Computed values

With DFT-r2SCAN, we obtain for Ag3KS2 (Fd-3m) (remark: elastically unstable) a density of 5.03 g/cm³.
With DFT-r2SCAN, we obtain for Ca2MnRh2 (Immm) an elastic constant (C11) of 126 GPa, an elastic constant (C12) of 82.3 GPa, an elastic constant (C13) of 45.2 GPa, an elastic constant (C22) of 142 GPa, an elastic constant (C23) of 42.9 GPa and an elastic constant (C33) of 111 GPa.